Calculated properties

At the r2SCAN meta-GGA level, the Ni_Ta defect in Ta (Im-3m) (remark: not checked against measurements) shows a dissolution energy of Ni, referenced to bulk Ni of 0.09 eV.